compound	system	theory	remark	result
interstitial F in a-InGaZnO4 at a reduced density of 5.24 g/cm³	-	HISS	a learned potential made the glass; not checked against measurements; a lower hop is often missed; one hop doesn't show how mobile it is	standard deviation over sites of the lowest single-hop barrier (charge -1, F moves to another place) 0.56 eV
β-Si3N4(0001) functionalized with NH2 at 6.0/nm² and NH at 6.0/nm²	band of the Si-N stretch of NH2 bonded to Si (2 modes per cell) at the reacting site before the step N-H* + SiMe3Cl → N-SiMe2Cl* + CH4, computational cell 1.5 nm² in area	HSE06-D3(BJ)	-	mean length of the stretching bonds 1.724 Å
regular Si-Si bond plus S near the Si4O5N2-on-Si(001) interface	0.1 Å deep in a-Si4O5N2, measured from interface 2	HSE06 hybrid DFT	one site in one model; a metastable level; the passivant doesn't stay bonded at the defect; includes a wider rearrangement of the stack; this method missed its lab check	transition level above valence band of Si (-1/-2) 1.01 eV
vacancy-compensated C-doped tetragonal Hf0.5Zr0.5O2 (P42/nmc), with C on 3.12% of anion sites and vacancies on 3.12% of O sites	fully relaxed, single Hf16Zr16C2O60 SQS	DFT-LDA	the same calculation in r2SCAN+rVV10 missed its lab check	mean static permittivity (at fixed strain) 39.1; lowest principal static permittivity (at fixed strain) 21.7; middle principal static permittivity (at fixed strain) 43.4; highest principal static permittivity (at fixed strain) 52.3